First-principles data

compound, symmetry, functional, elastic tensor component C13 [GPa], elastic tensor component C33 [GPa], elastic tensor component C44 [GPa], isotropic Poisson ratio (VRH), estimated Vickers hardness (empirical correlation) [GPa], vL (polycrystal) [km s⁻¹]
Al2InP2As, "I-4m2, tetragonal", LDA, 59.17, 113.2, 53.64, 0.274, 6.248, 5.922